DFT results

Task: estimate the DFT (r2SCAN) result for ordered Sr₀.₅Ca₀.₅O (space group No. 166).
Answer: density 4.30 g/cm^3, energy above the convex hull of competing phases 28 meV/atom and cohesive energy 5.46 eV per atom

Task: estimate the r²SCAN+rVV10 result for GeAs (space group No. 160).
Answer: modulus of rigidity (G) 26 GPa and Young modulus 62 GPa

Q: What does DFT (r2SCAN) give for Zn₄Be₁₃S₁₆ (space group No. 5)?
A: The density is 2.88 g/cm^3, the energy above the convex hull of competing phases is 45 meV/atom and the cohesive energy is 4.20 eV per atom.

Task: estimate the r²SCAN+rVV10 result for the (131̄) Ba₄PdAs₂ surface (space group No. 9) (remark: may be polar).
Answer: surface energy per unit area 0.68 J/m²

Task: estimate the r²SCANh result for Na2Zn4W4SiO16F6 (space group P-1) (remark: without LO-TO splitting).
Answer: highest optical phonon frequency at Γ 939 cm^-1

Task: estimate the r²SCAN+rVV10 result for K₂Sr₆Cd₇Ge₃₉ (space group No. 146) (temperature: 300).
Answer: lattice thermal conductivity κL in the c direction at 300 K from the phonon BTE with the r2SCAN functional 0.45 W/(m K)

Q: What does DFT (r2SCAN) give for ScMnCo₄Al₂ (space group No. 166)?
A: The modulus of rigidity (G) is 104 GPa and the Young modulus is 259 GPa.

Task: estimate the r²SCAN, without spin-orbit coupling, averaged at 300 K result for ilmenite TiSnO₃.
Answer: direction-averaged hole mass 0.52 m_0

Q: What does DFT (r2SCAN) give for TiPd₅Au₂ (space group No. 123)?
A: The mean atomic volume is 15.5 Å3/atom.

Q: What does DFT (r2SCAN) give for Cs6K4Pd3Pt2C10 (space group C2/m)?
A: The modulus of rigidity (G) is 14 GPa and the Young modulus is 38 GPa.

Q: What does DFT (r2SCAN) give for LuAgMgTe₃ (space group No. 156)?
A: The density is 5.94 g/cm^3, the energy above the convex hull of competing phases is 55 meV/atom and the cohesive energy is 3.59 eV per atom.

Task: estimate the DFT-PBEsol result for MgCuGe (space group F-43m).
Answer: E_f -0.15 eV per atom

Q: What does r²SCAN+U give for Ca₂CuO₃ (space group No. 71)?
A: The E_f is -2.48 eV per atom.

Q: What does r²SCAN+rVV10 give for CuPt-ordered GaAs₀.₅P₀.₅?
A: The bulk modulus is 82 GPa.

Task: estimate the linear response in r²SCAN result for C14 Laves phase ScTc2 (space group P63/mmc).
Answer: λe-ph 1.69

Q: What does r²SCAN+rVV10 give for the (11-20) surface of MgSb2I2 (space group R3m)?
A: The surface energy per unit area is 0.47 J/m².

Q: What does hybrid DFT (HSE06) give for Lu₄C₃ (space group No. 220) (carriers: holes)?
A: The HSE06 hole effective mass along the lightest direction is 0.29 m_0, the maximum effective mass of holes over all directions with the HSE06 hybrid functional is 0.29 m_0, the assured HSE06 hole DOS effective mass is 0.43 m_0, the Nv*K* for holes (HSE06) is 1.8, the assured HSE06 complexity factor for holes is 1.8 and the minimum same-k energy spacing between the topmost valence band and the next near the valence band maximum in HSE06 is 0.00 eV.

Task: estimate the the Bethe-Salpeter equation for an X-ray absorption spectrum (on r²SCAN's bands) result for Ca2(O2)F2 (space group C2/m).
Answer: σ_abs at the first O K-edge XAS peak (BSE) 5.31 Mb

Task: estimate the r²SCAN+rVV10 result for ordered Mg₀.₂₅Zn₀.₇₅S (space group No. 215).
Answer: density 3.60 g/cm^3, energy above the convex hull of competing phases 27 meV/atom and cohesive energy 3.52 eV per atom

Q: What does HSEsol give for NaCu₂ScB₂S₆ (space group No. 147)?
A: The mean atomic volume is 19.1 Å3/atom.

Task: estimate the r²SCAN+U result for AlTi(BO₃)₂ (space group No. 148).
Answer: net spin moment 0.00 μB/atom

Q: What does DFT (r2SCAN) give for LuScAl₂O₆ (space group No. 26)?
A: The modulus of rigidity (G) is 128 GPa and the Young modulus is 323 GPa.

Q: What does DFT (r2SCAN) give for Li₄IrN₂ (space group No. 194)?
A: The net spin moment is 0.00 μB/atom.

Q: What does DFT (r2SCAN) give for W₂IrB₆ (space group No. 63)?
A: The mean atomic volume is 9.4 Å3/atom.